Computed values

Q: What does PBEsol+DMFT give for Au3Ni (P6_3/mmc, No. 194)?
A: The calculated band gap Eg is 0.0 eV.